| formula | symmetry | system | method | remark | result |
|---|---|---|---|---|---|
| shorted metal/ferroelectric/metal capacitor with P4mm BaTiO$_3$ (001) on SrO-ended SrRuO$_3$(001) (bottom) and under SrO-ended SrVO$_3$(001) (top) | - | 17 cation planes thick, ending in TiO2, cubic perovskite SrRuO3 and cubic perovskite SrVO3 strained to fit the film, abrupt single-domain model, polarized away from the top interface, at the interface that the polarization points away from | r2SCAN+rVV10 | not checked against measurements | interfacial Ti–O contact density (Ti in the film, O in the electrode) 6.4 per nm²; shortest Ti(film)–O(electrode) distance 2.05 Å; mean contact distance d(Ti_film–O_electrode) 2.05 Å; interfacial O–Sr contact density (O in the film, Sr in the electrode) 25.4 per nm²; shortest O(film)–Sr(electrode) distance 2.68 Å; mean contact distance d(O_film–Sr_electrode) 2.68 Å |
| ZB gallium arsenide | - | H interstitial defect paired with N on the As site (H$_{i}$–N$_{As}$), total magnetization (μB): 1 for q = 0, 0 for q = -1, metastable minimum for q = 0 | r²SCAN | this method missed its lab check | (0/-1) CTL above the VBM 0.55 eV; (0/-1) CTL below the CBM 0.41 eV |
| pristine Pd(111) | - | surface Pd atom (bonded to 9 Pd, and to N of the adsorbate; 0.2 Å above the adsorbate-free surface's top heavy atom) beside reacted NF3 (split into F2N (on Pd) and F (on Pd)), adsorbed at a surface density of 0.95 × 10¹⁴ per cm² | r2SCAN+rVV10 | other products may be lower | shortest Pd–Pd bond length 2.72 Å; largest bond length d(Pd–Pd) 2.85 Å; d(Pd–N_ads) 1.96 Å |
| hydroxylated α-Al$_2$O$_3$ (0001) facet with bridge-bonded OH at a surface concentration of 15.3/nm² | - | Ru atom (in a molecule with no bond to the surface; bonded to 10 C) of intact adsorbed (2,4-dimethylpentadienyl)(ethylcyclopentadienyl)ruthenium, adsorbed at a surface density of 0.73 × 10¹⁴ per cm² | HSE06 ΔSCF on r2SCAN+rVV10 geometries | not checked against measurements; less sure for a transition metal in a compound | core-level Ru 3d5/2 binding-energy shift (relative to Ru bonded to 10 C in gaseous Ru(EtCp)(dmpd)) -0.83 eV |
| α-Ga$_2$O$_3$ (R-3c) doped with Ce on 6.25% of the Ga sites (2.6×10²¹ cm⁻³) | - | without spin-orbit coupling, periodic arrangement of neutral dopant atoms, undoped bulk r2SCAN cell dimensions | LAK on r2SCAN geometries | not checked against measurements; dopant states pin the Fermi level, so the carrier count is an estimate | mean energy of the minority-spin Ce f level in the conduction band (above the valence band edge) 6.71 eV; bottom of the minority-spin Ce f level in the conduction band (above the valence band edge) 6.31 eV; top of the minority-spin Ce f level in the conduction band (above the valence band edge) 7.80 eV; filling of the minority-spin Ce f level in the conduction band 0.0 %; share on Ce of the minority-spin Ce f level in the conduction band 86 % |
| Si vacancy with added 4 H near the interface of SiO2 on the polar faces of 4H-SiC | - | 4H-SiC(0001) Si-face/SiO$_2$, interface no. 1, 0.7 Å on the semiconductor side | HISS | one site in one model; the defect moves or rebonds away from this site; includes a wider rearrangement of the stack; its depth differs with its charge; not checked against measurements | energy released on binding 4 free H atoms at constant charge +1 10.18 eV |
| gas-phase ligand-exchange reaction MoF$_6$ + In(CH$_3$)$_3$ → Mo(CH$_3$)F$_5$ + In(CH$_3$)$_2$F | - | - | transition-state theory with Eckart tunneling on r2SCAN-D4//ωB97X-D3(BJ) (ωB97X-V for some structures) | not checked against measurements; the pair may be trapped as a complex | log10 k$_{HPL}$ at 100 °C (k in cm³/molecule/s) -18.3; log10 k$_{HPL}$ at 200 °C (k in cm³/molecule/s) -17.7; log10 k$_{HPL}$ at 300 °C (k in cm³/molecule/s) -17.3; log10 k$_{HPL}$ at 400 °C (k in cm³/molecule/s) -16.9 |
| hydroxylated α-cristobalite SiO$_2$(101) (single silanols, 4.9 OH/nm²) | - | reaction O-SiH2(NHtBu)* + NH3 → O-SiH(NH2)(NHtBu)* + H2 (co-reactant's ligand exchange; following O-H* + SiH2(NHtBu)2 → O-SiH2(NHtBu)* + tBuNH2; the grafted Si is bonded to one O of the surface), in-plane supercell area of 1.63 nm² | r2SCAN+rVV10 | - | E$_{HOMO}$ (slab, vs. vacuum, before reaction) -6.45 eV; energy of the slab's lowest unoccupied state relative to the vacuum level before reaction -1.18 eV; outward dipole change Δμ per cell (TS − initial surface) 0.42 e Å |
| amorphous In-Ga mixed oxide with a molar In-to-Ga ratio of 3:1 | - | O atom (of those within 4 Å) whose 1s level changes most at an O vacancy (charge +2) | HSE06 ΔSCF on r2SCAN geometries | not checked against measurements; a learned potential made the glass; without the cell's charged background, about 0.2 eV higher per unit of positive charge; some sites aren't minima in HSE06; some sites include a lasting rearrangement of the glass | avg. ΔBE(O 1s) (35 sites, vs. mean O BE of the defect-free film) 0.42 eV; minimum ΔE$_B$(O 1s) over 35 sites, referenced to the mean for O in the defect-free film -0.55 eV; O 1s core-level binding energy shift relative to the O average in the defect-free film (maximum over 35 sites) 1.15 eV; mean O 1s binding-energy shift of the 7 sites coordinated by 2 In and 1 Ga, referenced to the mean for O in the defect-free film 0.29 eV; mean O 1s binding-energy shift of the 6 sites coordinated by 2 In and 2 Ga, referenced to the mean for O in the defect-free film 0.81 eV; O 1s core-level shift (CLS) averaged over the 6 sites with 3 In as bonded neighbours and referenced to the mean O binding energy in the defect-free film -0.09 eV |
| iPrOH adsorbed on fluorinated monoclinic HfO2(001), with 7.6 bridging F per nm² | - | molecularly adsorbed at 0.95 per nm² | r2SCAN+rVV10 | one of several forms of this termination; the surface is metastable, as it has a lower form | deformation energy of the substrate 0.33 eV; deformation energy of the adsorbate 0.09 eV; interaction energy (E$_{int}$) of the distorted fragments, adsorbate and surface -2.08 eV; nonlocal dispersion component of E$_{ads}$ -0.33 eV |
| Ta(NtBu)(NEt2)3 adsorbed on bare β-Si3N4(0001) | - | molecularly adsorbed at 0.67 per nm² | RPBE-D3//r2SCAN+rVV10 | not checked against measurements; the surface is metastable, as it has a lower form | ΔE$_{ads}$ (negative means binding) -3.58 eV |
| plasma-free ALD of Ru onto Ru(10$\bar{1}$1) from (η6-C6H5C2H5)Ru(η4-1,3-C6H8), O$_3$ and H$_2$, dosed in that order | - | doses: 10 Pa for 2 s then 100 Pa for 10 s then 100 Pa for 10 s, with 5 s purges, PhEt: ethylbenzene, chd: 1,3-cyclohexadiene | a mean-field microkinetic model on rev-vdW-DF2 (worse than guessing on published processes) | this model missed its lab check; the model has no sink for the precursor's carbon, so any that stays limits growth; no sign that the precursor is stable; saturation is unsure, as dense layers rebuild the surface; rests on which adsorbates are assumed to crowd each other; the precursor may go on decomposing, so the real window may end far lower; the film may be impure | upper bound of the ALD temperature window, 50–400 °C scan 400 °C |
| reaction H$_2$* → 2 H* on Al/Ni-terminated NiAl(110) precovered with 14.9 H per nm² | - | in-plane cell area 0.94 nm² | RPBE//rev-vdW-DF2 | DFT didn't follow the whole path | activation energy from the adsorbed reactant 0.51 eV; apparent activation energy relative to the gas-phase reactant 0.46 eV |
| anatase titanium dioxide | I4$_1$/amd | Y on the Ti site paired with N on the O site (Y$_{Ti}$–N$_{O}$), defect charge -1, electron spin 1/2, point symmetry close to C_2v | r2SCAN on HSE06 geometries | this charge is never the stable one | total net spin on nitrogen atoms 0.84 electrons; total net spin on oxygen atoms 0.20 electrons; total net spin on titanium atoms -0.05 electrons; total net spin on yttrium atoms 0.01 electrons |
| gas-phase formation of Nb(CH3O)4Cl and Al(CH3O)Cl2 from Nb(CH3O)5 and AlCl3 via ligand exchange | - | - | ωB97M-V//ωB97X-D3(BJ) | not checked against measurements | ΔH$_r$(T = 298 K) -19.3 kJ/mol; ΔG$_r$ at 1 bar and 100 °C -22.7 kJ/mol; ΔG$_r$ at 1 bar and 200 °C -23.4 kJ/mol; ΔG$_r$ at 1 bar and 300 °C -24.0 kJ/mol; ΔG$_r$ at 1 bar and 400 °C -24.6 kJ/mol |
| niobium trialuminide (NbAl$_3$) | I4/mmm | Zn diffusion via vacancies, Al-site substitutional–vacancy pair, vacancy also on the Al site | optB86b-vdW on r2SCAN geometries | the same calculation in r2SCAN missed its lab check | extrinsic diffusion activation energy (fixed vacancy concentration) 1.10 eV |